Calculated properties

formula  case  theory  result
gaseous Mo(NH2)2I4  -  ωB97X-D3(BJ)  dipole moment μ 4.17 D
gaseous YCp2(SH)  name: bis(cyclopentadienyl)(sulfanyl)yttrium  ωB97M-V without VV10//ωB97X-D3(BJ)  μ 3.44 D
gaseous Ga2(C7H16NO2)2(Me)4 (C7H16NO2 has SMILES COCCNCC(C)(C)[O-])  from the P1̄ crystal, 2 f.u. per primitive cell, hypothetical, assumed isostructural with the Al analogue  rev-vdW-DF2  dipole moment μ 0.48 D; average length of the Ga–O bonds 2.037 Å; average length of the Ga–C bonds 1.986 Å; average length of the Ga–N bonds 2.413 Å
gaseous RhH(MeCp)Br  -  ωB97X-D3(BJ)  dipole moment μ 6.42 D